Computed values

## Sc4GeSe3 (I4/mmm), neutral missing Se atom (VSe) (site 1 of 2), 32-atom simulation cell
HSEsol results
average DOS within approximately ±0.4 eV of the Fermi level: 0.334 states/eV per atom

## Ru5Al6 (C2/m), neutral interstitial Ru (Ru_{i}), 33-atom simulation cell
GGA-PBEsol results
remark: doubtful: it relaxed to a cell whose proportions differ from the given one's by over 8%
average DOS within approximately ±0.4 eV of the Fermi level: 0.736 states/eV per atom

## Au4Cu3Zn (C2/m)
optB88-vdW results
average DOS within approximately ±0.4 eV of the Fermi level: 0.287 states/eV per atom

## Sr2Zn4AlGe3 (P-4m2), neutral missing Sr atom (VSr), 30-atom simulation cell
GGA-PBEsol results
average DOS within approximately ±0.4 eV of the Fermi level: 0.263 states/eV per atom

## Ca2HfPt7P3 (F222)
r²SCAN results
average DOS within approximately ±0.4 eV of the Fermi level: 0.312 states/eV per atom

## Sc4SnBiN2 (P-6m2)
HSEsol results
average DOS within approximately ±0.4 eV of the Fermi level: 0.376 states/eV per atom

## Co2ZnGe (P4/mmm), Ni substituting for Co, 1 in 16
GGA-PBEsol results
remark: doubtful: the cells may be in different spin or electronic states, so their differences needn't come from the stated change
average DOS within approximately ±0.4 eV of the Fermi level: 0.628 states/eV per atom

## SrCa3Rh (P-1)
r²SCAN results
average DOS within approximately ±0.4 eV of the Fermi level: 0.656 states/eV per atom

## WP2 (Cmc21), Ge substituting for W (GeW), 1 in every 12 substituted
TM results
average DOS within approximately ±0.4 eV of the Fermi level: 0.257 states/eV per atom

## Hf2V2C3N (Pmmm)
vdW-DF-cx results
average DOS within approximately ±0.4 eV of the Fermi level: 0.541 states/eV per atom

## YC2 (C2/m), neutral missing C atom (VC) (next to 1 C), 24-atom simulation cell
GGA-PBEsol results
average DOS within approximately ±0.4 eV of the Fermi level: 0.194 states/eV per atom

## YSc2Pd4Zn (R-3m), Ga substituting for Zn, 1 in 4
r²SCAN results
average DOS within approximately ±0.4 eV of the Fermi level: 0.594 states/eV per atom

## Nb3TiC2Sn2 (P3m1), Al substituting for Sn (AlSn) (next to 6 Nb and 6 Sn), 1 in every 8 substituted
r²SCAN+SOC results
average DOS within approximately ±0.4 eV of the Fermi level: 0.505 states/eV per atom

## La2Ir3ZnGe4 (C222), neutral missing Ge atom (VGe) (site 1 of 3), 30-atom simulation cell
r²SCAN results
average DOS within approximately ±0.4 eV of the Fermi level: 0.491 states/eV per atom

## ordered CaZn2In0.5Ga1.5 (C222)
HISS results
average DOS within approximately ±0.4 eV of the Fermi level: 0.282 states/eV per atom

## Mn4AlGa3Ge4 (I4mm)
SOGGA results
average DOS within approximately ±0.4 eV of the Fermi level: 0.557 states/eV per atom
spin polarization near the Fermi level: -41.74 %
highest spin magnetic moment among all atomic sites: 1.710 μ_B
mixing enthalpy with respect to P4/nmm MnGaGe and P4/nmm MnAlGe: 0.542 meV per atom

## VTa4NbC6 (P3m1)
r²SCAN-L results
average DOS within approximately ±0.4 eV of the Fermi level: 0.369 states/eV per atom

## Sc2Nb3Ge3 (Amm2), Sb substituting for Ge (SbGe) (site 2 of 4), 1 in every 12 substituted
r²SCAN+rVV10 results
average DOS within approximately ±0.4 eV of the Fermi level: 0.501 states/eV per atom

## Cr3Si-type Nb3Al, Mg substituting for Nb (MgNb), 1 in every 24 substituted
r²SCAN+rVV10 results
average DOS within approximately ±0.4 eV of the Fermi level: 0.979 states/eV per atom

## Zr2Fe3Ge (P63/mmc), Si substituting for Ge (SiGe), 1 in every 6 substituted
WC results
average DOS within approximately ±0.4 eV of the Fermi level: 0.686 states/eV per atom
spin polarization near the Fermi level: -7.91 %
cell spin magnetic moment: 24.24 μ_B
highest spin magnetic moment among all atomic sites: 1.690 μ_B

## ordered Sr0.5Ca0.5ZnSi (P-3m1), neutral Zn antisite on the Si site (ZnSi), 24-atom simulation cell
GGA-PBEsol results
average DOS within approximately ±0.4 eV of the Fermi level: 0.355 states/eV per atom

## Hf2VN3 (P-3m1), neutral missing vanadium atom (Va_{V}), 24-atom simulation cell
HSE06 results
average DOS within approximately ±0.4 eV of the Fermi level: 0.111 states/eV per atom
spin polarization near the Fermi level: -38.17 %
cell spin magnetic moment: 7.069 μ_B
highest spin magnetic moment among all atomic sites: 2.013 μ_B

## Hf2Pd3Ag (P4mm)
HSE12s results
average DOS within approximately ±0.4 eV of the Fermi level: 0.318 states/eV per atom

## Ti3Nb2MoSi2 (C2)
GGA-PBEsol results
average DOS within approximately ±0.4 eV of the Fermi level: 1.147 states/eV per atom
mixing enthalpy with respect to P-4m2 Nb5MoSi2 and P-4m2 Ti5MoSi2: -3.643 meV per atom

## CaYSe2 (P4/mmm)
MS2 results
average DOS within approximately ±0.4 eV of the Fermi level: 0.306 states/eV per atom

## SnSTe (R3m), Hf substituting for Sn (HfSn) (3-fold site), 1 in every 8 substituted
r²SCAN results
average DOS within approximately ±0.4 eV of the Fermi level: 0.269 states/eV per atom

## Ca3MgPd8 (Cm), neutral Mg antisite on the Pd site (MgPd) (site 3 of 4), 36-atom simulation cell
r²SCAN+D3(BJ)-ATM results
average DOS within approximately ±0.4 eV of the Fermi level: 0.444 states/eV per atom

## Y2FePt3Ge4 (P-4m2), Ir substituting for Pt (IrPt) (4-fold site), 1 in every 12 substituted
GGA-PBEsol results
average DOS within approximately ±0.4 eV of the Fermi level: 0.529 states/eV per atom

## Hf4Cr3C2N5 (R3m)
r²SCAN+rVV10 results
average DOS within approximately ±0.4 eV of the Fermi level: 0.310 states/eV per atom
spin polarization near the Fermi level: 27.47 %
highest spin magnetic moment among all atomic sites: 2.573 μ_B

## Sc2ZrIr9 (P4/mmm), neutral missing Ir atom (VIr) (site 1 of 4), 24-atom simulation cell
r²SCAN results
average DOS within approximately ±0.4 eV of the Fermi level: 0.856 states/eV per atom

## MgNbPt2 (P4/mmm), neutral interstitial H atom (H_{i}), 32-atom simulation cell
r²SCAN results
average DOS within approximately ±0.4 eV of the Fermi level: 0.388 states/eV per atom

## ordered MnGaAl0.5In0.5 (Amm2)
GGA-PBEsol results
average DOS within approximately ±0.4 eV of the Fermi level: 0.580 states/eV per atom
spin polarization near the Fermi level: -8.10 %
arithmetic mean of the Voigt and Reuss shear moduli: 66.67 GPa
VRH Young's modulus: 164.4 GPa
highest spin magnetic moment among all atomic sites: 1.601 μ_B
mixing enthalpy with respect to Amm2 MnGaAl and Amm2 MnGaIn: 19.09 meV per atom